Zr4TiZn (P4/mmm), (101) surface, 9.0 Å film / r2SCAN / electronic density of states near the Fermi level (within about 0.2 eV) 1.335 states/eV per atom
tetragonal RuIr₄ (I4/m), (100)-oriented surface, 6.0-Å-thick slab / LDA / electronic density of states near the Fermi level (within about 0.2 eV) 1.426 states/eV per atom
orthorhombic EuIrSn₂ (Cmcm), (001)-oriented surface, 11.2-Å-thick slab / HSE06 / electronic density of states near the Fermi level (within about 0.2 eV) 0.425 states/eV per atom / spin polarisation near the Fermi level 8.02 % / largest local magnetic moment (spin contribution) 6.943 Bohr magnetons
orthorhombic V₃Mo (Immm) / SOGGA / electronic density of states near the Fermi level (within about 0.2 eV) 1.289 states/eV per atom / average vF 3.346 10⁵ m/s
tetragonal La₄InTe₃ (I4/mmm), (100)-oriented surface, 9.6-Å-thick slab / r2SCAN / electronic density of states near the Fermi level (within about 0.2 eV) 0.473 states/eV per atom
FrCuAs (C2/m), (010) surface, 4.1 Å film / PBEsol / electronic density of states near the Fermi level (within about 0.2 eV) 1.165 states/eV per atom
hexagonal HfTiSi (P6̄2m), (101̄0)-oriented surface, 6.0-Å-thick slab / PBEsol / electronic density of states near the Fermi level (within about 0.2 eV) 1.433 states/eV per atom
hexagonal triiron silicide (P6₃/mmc), (0001)-oriented surface, 6.1-Å-thick slab / PBEsol / electronic density of states near the Fermi level (within about 0.2 eV) 1.008 states/eV per atom / spin polarisation near the Fermi level -5.97 % / largest local magnetic moment (spin contribution) 1.931 Bohr magnetons / magnetocrystalline anisotropy energy (MAE, easy axis positive) 0.138 meV/atom / MAE per unit area of the film (positive for easy axis) 1.274 mJ/m² / atomic orbital magnetic moment (most magnetic element) 0.050 Bohr magnetons
tetragonal Ba₂Y₂Bi₂S (I4/mmm), (100)-oriented surface, 7.7-Å-thick slab / HSE12s / electronic density of states near the Fermi level (within about 0.2 eV) 0.598 states/eV per atom
CaScAu₄, (110) film, with a thickness of about 10 Å / TM / electronic density of states near the Fermi level (within about 0.2 eV) 0.559 states/eV per atom
orthorhombic AuAl (Pnma) / rVV10 / electronic density of states near the Fermi level (within about 0.2 eV) 0.245 states/eV per atom
orthorhombic V₂WSi₆ (C222), (001)-oriented surface, 6.4-Å-thick slab / HISS / electronic density of states near the Fermi level (within about 0.2 eV) 0.536 states/eV per atom